{"formula": "MgZrIrAl", "sg": "F-43m", "xc": "LDA", "remark": "doubtful: it includes the strain energy of another functional's geometry", "heat of formation [eV/atom]": -0.65}